Within r2SCAN, La2CoSiGe [Cm] is found to have a Ge–neighbour distance averaged over the 2 closest atoms of 2.496 Å and a Si–neighbour distance averaged over the 2 closest atoms of 2.407 Å.